O grain-boundary diffusion in the Σ = 11 (113)[1-10] symmetric tilt GB of FCC Ag by DFT (PBEsol) (remark: the same calculation in r2SCAN missed its lab check) → interstitial O migration energy along [1-10] 0.81 eV, interstitial O migration energy along [33-2] 0.86 eV